Calculated properties

compound  case  theory  remark  result
gas-phase dissociation HfF4(OH2)⁺ (in loosely held pieces) → HfF4 + H2O⁺  -  ωB97M-V//ωB97X-D3(BJ)  not checked against measurements; DFT may falsely share the charge between the ion's pieces  dissociation energy D_0 1.28 eV
amorphous SiO2 surface with an OH density of 4.1 nm⁻²  reaction C5H13O3Si* + H* → C5H14O3Si at a full inhibitor layer of trimethoxy(propyl)silane (bound by Si(nPr)(OMe)3 + H* → SiC5H13O2* + CH4O; 2.8 per nm²), 1.45 nm² cell  transition-state theory on rev-vdW-DF2//r²SCAN+rVV10  r2SCAN+rVV10 missed its lab check on layers' densities and losses; a higher saddle may lie on the way; one patch of a glass that a learned potential made; the slab has a lower form; with estimated vibrations  lg(k_forward/s⁻¹) at 250 °C -18.8
polar Pca2₁ phase of ZrO2 with 6.25 cat.% Sc and compensating vacancies on 1.56% of O sites  (111) film at +1% biaxial strain, one quasi-random Zr30Sc2O63 cell, single domain, axis 1 the long one and 3 along the polarization as counted from fluorite  r²SCAN+rVV10  not checked against measurements  elastic stiffness constant C44 78 GPa; elastic stiffness constant C55 73 GPa; elastic stiffness constant C66 107 GPa
orthorhombic Hf0.5Zr0.5O2(100) slab supported on non-crystalline SiO2  O atom (bonded to 3 Si at 1.75 to 1.82 Å; 4.5 Å from the defect's centre; 5.1 Å into the amorphous SiO2 from the interface) at an O vacancy (charge +2; 3.3 Å into the amorphous SiO2 from the interface) in a stack  PBEsol ΔSCF on HSE06 geometries  atoms' shifts narrowly missed their lab check; one small model of the interface; the alloy is an ordered stand-in  change in the same atom's O 1s binding energy on introducing the defect 2.82 eV; contribution of initial-state effects to the oxygen 1s XPS shift compared with the same atom without the defect 3.20 eV; contribution of final-state screening to the oxygen 1s XPS shift compared with the same atom without the defect -0.38 eV